Q: What does PBEsol give for a neutral vanadium-site vacancy (v_V) in TaNbVN3 [P3, trigonal] (calculated in a cell of 36 atoms)?
A: The average outward relaxation of the first-neighbor shell around the defect is 0.073 Å and the displacement d_max of the most displaced host atom is 0.079 Å.

Q: What does PBEsol give for a neutral oxygen-site vacancy (V_O) (next to 1 Al, 2 Ga and 1 Mg) in MgGaAlO4 [Imma, orthorhombic] (calculated in a cell of 28 atoms)?
A: The average outward relaxation of the first-neighbor shell around the defect is -0.060 Å and the displacement d_max of the most displaced host atom is 0.139 Å.

Q: What does PBEsol give for a neutral Cl vacancy (4-fold site) in Y2PCl3 [P4/mmm] (24-atom cell)?
A: The average outward relaxation of the first-neighbor shell around the defect is 0.023 Å and the displacement d_max of the most displaced host atom is 0.078 Å.

Q: What does PBEsol give for a neutral scandium-site vacancy (V_Sc) (site 2 of 2) in Sc2PbSnO6 [R3, rhombohedral] (calculated in a cell of 30 atoms)?
A: The average outward relaxation of the first-neighbor shell around the defect is 0.242 Å and the displacement d_max of the most displaced host atom is 0.642 Å.